Computed values

Ba3 Mn1 O5 [No. 140] by r2SCAN+U => largest atomic moment 2.36 μB, magnetisation 0.00 T, lead of parallel spins over the best other order -3 meV per magnetic atom
Fe4 Si4 Zr3 [No. 71] by DFT-r2SCAN => largest atomic moment 2.22 μB, magnetisation 0.00 T, size of the spin polarisation at Fermi level 0.00 %, lead of parallel spins over the best other order -24 meV per magnetic atom
Co2 Pb1 Zr2 [No. 65] by DFT-r2SCAN => largest atomic moment 1.25 μB, magnetisation 0.00 T, size of the spin polarisation at Fermi level 0.00 %, lead of parallel spins over the best other order -13 meV per magnetic atom
SrBiFeTiO6 [R3] by DFT-r2SCAN => largest atomic moment 3.86 μB, magnetisation 0.00 T, lead of parallel spins over the best other order -21 meV per magnetic atom